| Crystal | Space group | System | Functional | Remark | Result |
|---|---|---|---|---|---|
| AlCu2Zr5 | I4/mmm, no. 139 | - | r²SCAN+D3(BJ)-ATM+SOC | - | density of electronic states g(E) within roughly 0.2 eV on either side of the Fermi level 0.764 states/eV per atom |
| SbSe | C2/m | sheet, 2 layers | r²SCAN+D3(BJ) | - | density of electronic states g(E) within roughly 0.2 eV on either side of the Fermi level 0.036 states/eV per atom |
| CeIr2Sn2 | P4/nmm | - | HSE06 | - | density of electronic states g(E) within roughly 0.2 eV on either side of the Fermi level 0.420 states/eV per atom; DOS spin polarization near EF -1.25 %; largest on-site spin moment 1.005 Bohr magnetons |
| NbW | P4/nmm | - | r²SCAN | - | density of electronic states g(E) within roughly 0.2 eV on either side of the Fermi level 0.605 states/eV per atom |
| ReOF2 | C2/m, no. 12 | ultrathin sheet, 1 layer thick | r²SCAN+rVV10 | - | density of electronic states g(E) within roughly 0.2 eV on either side of the Fermi level 0.178 states/eV per atom |
| Rh5ZrSc4 | P4/mmm, no. 123 | (110) slab, 9.1 Å thick film | HSE06 | doubtful | density of electronic states g(E) within roughly 0.2 eV on either side of the Fermi level 0.452 states/eV per atom |
| CoLa2Si | R3m, no. 160 | (11-20) slab, 6.1 Å thick film | HISS | - | density of electronic states g(E) within roughly 0.2 eV on either side of the Fermi level 0.706 states/eV per atom |
| ZnNiRhV | P4mm, no. 99 | (110) slab, 3.8 Å thick film | PBEsol | - | density of electronic states g(E) within roughly 0.2 eV on either side of the Fermi level 1.078 states/eV per atom |